B₇FeNb₃ (Cmcm)
functional: DFT (r2SCAN)
states at the Fermi level: 0.24 per eV per atom

GaIn₂Ir (I4₁/amd)
functional: DFT (r2SCAN)
nearest neighbours (Ir–Ga): 2.39 Å
nearest neighbours (Ir–In): 2.58 Å

C₃PZr₄ (R3̄m)
functional: DFT (r2SCAN)
remark: metallic, and in good metals electrons carry most of the heat
bulk over shear modulus: 1.38
longitudinal sound speed: 7.95 km/s
transverse sound speed: 4.83 km/s
mean sound speed: 5.33 km/s
Debye temperature: 653 K
minimum lattice thermal conductivity: 1.7 W/(m K)

Cl₈K₂Mg₃ (C2/m)
functional: r2SCAN+rVV10 shifted to the HSE06 gap
refractive index at long wavelengths: 1.62
electronic permittivity: 2.61
refractive index at 589 nm: 1.63
birefringence at long wavelengths: 0.002
birefringence at 589 nm: 0.003
Abbe number: 53